{"formula": "monoclinic ZrO2", "sg": "P21/c, no. 14", "case": "(001) surface, 7.8 Å film", "xc": "revPBE", "remark": "doubtful: it includes the strain energy of another functional's geometry", "E_surf [J/m²]": 0.91, "experiment": "ZrO2 (monoclinic, P21/c): mean surface energy = 2.9 J/m² (surface enthalpy, hydrated surface, averaged over facets, calorimetry on nanoparticles)"}
{"formula": "rock-salt CdS", "sg": "Fm-3m", "case": "(001) surface, 5.4 Å film", "xc": "PBE", "remark": "doubtful: it includes the strain energy of another functional's geometry", "E_surf [J/m²]": 0.18}
{"formula": "orthorhombic In4AlSb5", "sg": "Imm2, no. 44", "case": "(100) surface, 9.1 Å film", "xc": "PET-MAD-S 1.6+D3(BJ) (machine-learned potential)", "E_surf [J/m²]": 0.60}
{"formula": "rhombohedral AlBAs2", "sg": "R3m, no. 160", "case": "(11-20) surface, 16.4 Å film", "xc": "LDA", "E_surf [J/m²]": 0.66}
{"formula": "orthorhombic InAlN2", "sg": "Pna21, no. 33", "case": "(100) surface, 11.5 Å film", "xc": "PET-OMAD-S (machine-learned potential)", "E_surf [J/m²]": 1.72}
{"formula": "trigonal HgZnS2", "sg": "P3m1, no. 156", "case": "(11-20) surface, 3.9 Å film", "xc": "SevenNet-0 (machine-learned potential)", "E_surf [J/m²]": 0.14}
{"formula": "half-Heusler LuPtBi", "case": "(110) surface, 4.7 Å film", "xc": "MACE-MPA-0 (machine-learned potential)", "E_surf [J/m²]": 0.84}
{"formula": "zinc-blende CdSe", "sg": "F-43m", "case": "(110) surface, 17.2 Å film", "xc": "PBEsol", "E_surf [J/m²]": 0.34}
{"formula": "trigonal InGaNAs", "sg": "P3m1, no. 156", "case": "(11-20) surface, 5.6 Å film", "xc": "PET-OMat-S (machine-learned potential)", "E_surf [J/m²]": 0.12}
{"formula": "zircon (ZrSiO4)", "case": "(110) surface, 7.0 Å film", "xc": "SevenNet-0 (machine-learned potential)", "E_surf [J/m²]": 1.13}
{"formula": "zinc blende InP", "sg": "F-43m, no. 216", "case": "(110) surface, 10.4 Å film", "xc": "PBE", "remark": "doubtful: it includes the strain energy of another functional's geometry", "E_surf [J/m²]": 0.59, "experiment": "surface energy = 0.86 J/m² ((110) face, fracture surface energy)"}
{"formula": "monoclinic WMo", "sg": "P21/m, no. 11", "case": "(001) surface, 10.4 Å film", "xc": "PBE", "E_surf [J/m²]": 2.98}
{"formula": "orthorhombic ThFe2CSi", "sg": "Cmcm, no. 63", "case": "(100) surface, 3.9 Å film", "xc": "MACE-MPA-0 (machine-learned potential)", "E_surf [J/m²]": 1.78}
{"formula": "cubic NiSi2", "sg": "Fm-3m, no. 225", "case": "(111) surface, 6.2 Å film", "xc": "PET-OMat-S (machine-learned potential)", "E_surf [J/m²]": 1.14}
{"formula": "AgGaSeTe", "sg": "P3m1", "case": "(11-20) surface, 3.8 Å film", "xc": "PET-OMAD-S (machine-learned potential)", "remark": "doubtful: the cells may differ in a second way, such as a distortion that only some of them made, so their differences needn't come from the stated change", "E_surf [J/m²]": -0.08}
{"formula": "trigonal AgCuBr2", "sg": "P3m1, no. 156", "case": "(11-20) surface, 6.3 Å film", "xc": "PBE", "E_surf [J/m²]": -0.01}
{"formula": "orthorhombic HfMo", "sg": "Cmmm, no. 65", "case": "(010) surface, 12.3 Å film", "xc": "rev-vdW-DF2", "remark": "doubtful: it includes the strain energy of another functional's geometry", "E_surf [J/m²]": 1.89}
{"formula": "tetragonal NbVO4", "sg": "I41md, no. 109", "case": "(110) surface, 9.4 Å film", "xc": "PBEsol", "E_surf [J/m²]": 1.02}
{"formula": "β-MoGe2", "sg": "I4/mmm, no. 139", "case": "(101) surface, 15.5 Å film", "xc": "PBEsol", "remark": "doubtful: it includes the strain energy of another functional's geometry", "E_surf [J/m²]": 1.82}
{"formula": "rutile MgF2", "case": "(001) surface, 4.6 Å film", "xc": "LDA", "E_surf [J/m²]": 1.43}
{"formula": "hcp Y", "sg": "P63/mmc, no. 194", "case": "(11-20) surface, 9.0 Å film", "xc": "PET-OMat-S (machine-learned potential)", "E_surf [J/m²]": 0.92}
{"formula": "TaWSi4", "sg": "C2/m", "case": "(100) surface, 12.0 Å film", "xc": "PBEsol", "E_surf [J/m²]": 2.47}
{"formula": "tetragonal ScAlN2", "sg": "P4/mmm, no. 123", "case": "(110) surface, 8.7 Å film", "xc": "r2SCAN", "remark": "doubtful: it includes the strain energy of another functional's geometry", "E_surf [J/m²]": 1.12}
{"formula": "orthorhombic CrFeTe2", "sg": "Imm2, no. 44", "case": "(010) surface, 17.1 Å film", "xc": "LDA", "remark": "doubtful: it includes the strain energy of another functional's geometry", "E_surf [J/m²]": 1.10}
{"formula": "cubic GaSb", "case": "(110) surface, 10.8 Å film", "xc": "rev-vdW-DF2", "E_surf [J/m²]": 0.60}
{"formula": "tetragonal CoGa2", "sg": "P4/mmm, no. 123", "case": "(001) surface, 22.8 Å film", "xc": "PBE", "E_surf [J/m²]": 1.11}
{"formula": "fcc Cu", "case": "(311) surface, 10.8 Å film", "xc": "r2SCAN", "remark": "doubtful: it includes the strain energy of another functional's geometry", "E_surf [J/m²]": 1.84, "experiment": "Cu (Fm-3m): mean surface energy = 1.725 J/m² (crystal-vapour)"}
{"formula": "cubic Mo", "sg": "Im-3m, no. 229", "case": "(001) surface, 9.4 Å film", "xc": "PBE", "remark": "doubtful: it includes the strain energy of another functional's geometry", "E_surf [J/m²]": 3.20, "experiment": "Mo (Im-3m): mean surface energy = 1.96 J/m² (at melting point)"}
{"formula": "trigonal LaYO3", "sg": "P3m1, no. 156", "case": "(11-20) surface, 3.8 Å film", "xc": "PBE", "E_surf [J/m²]": 0.88}
{"formula": "cubic MoIr3", "sg": "Pm-3m, no. 221", "case": "(111) surface, 8.9 Å film", "xc": "LDA (VWN)", "remark": "doubtful: it includes the strain energy of another functional's geometry", "E_surf [J/m²]": 2.79}
{"formula": "RuFe", "sg": "Pm-3m", "case": "(110) surface, 10.5 Å film", "xc": "PBE", "E_surf [J/m²]": 2.33}
{"formula": "orthorhombic CuSn4", "sg": "Ccce, no. 68", "case": "(110) surface, 5.6 Å film", "xc": "r2SCAN+SOC", "remark": "doubtful: it includes the strain energy of another functional's geometry", "E_surf [J/m²]": 0.33}